DFT results

PBEsol on HSE06 geometries predicts that Os_{i} in elemental silicon-I (charge +1, spin 1/2, about D2d symmetry, nucleus: Si with 4 Si at 2.35 to 2.36 Å, 4.53 Å from the atom with the most spin, mean of 4 alike) (remark: sensitive to the k-mesh) has a spin density integrated over the atom's Voronoi cell of 0.015 electrons.